1. aqueous cleavage of the Si-O bond of Si(C3H7)(OH)2-OSiH3 (a cluster model of a low-k film or a silane's monolayer) by OH⁻, 3 further explicit waters, etchant at 1 mol/L, associative path: LC-ωPBE-D3(BJ)/SMD//B3LYP-D4 (remark: this method missed its lab check) Gibbs energy change ΔG for forming the prereaction complex from the separated reactants at 25 °C -8.1 kJ mol⁻¹, relative Gibbs energy of TS1 (Si-O formation, 25 °C, separated reactants taken as zero) 58.6 kJ mol⁻¹, ΔG(separated reactants → intermediate adduct) at 25 °C 40.7 kJ mol⁻¹, Gibbs energy of the Si–O cleavage transition state (TS2) at 25 °C measured from the reactants at infinite separation 48.3 kJ mol⁻¹, Gibbs energy ΔG of the post-reactive complex relative to the reactants at infinite separation (25 °C) -0.5 kJ mol⁻¹
2. hydroxylated β-Ga2O3(010) slab with terminal and bridging OH densities of 5.8 and 5.8 nm⁻², respectively, plus 5.8 adsorbed HCl per nm², 1.37 nm² cell: r2SCAN+rVV10 (remark: a rebuilt layer, which a real surface needn't reach; from a provisional projection) average O-Ga back-bond ICOHP before surface modification (bonds that stay intact, surface O that receives 1 added H) -5.25 eV, post-modification mean ICOHP of surviving back bonds to Ga at surface O bonded to 1 added H -4.99 eV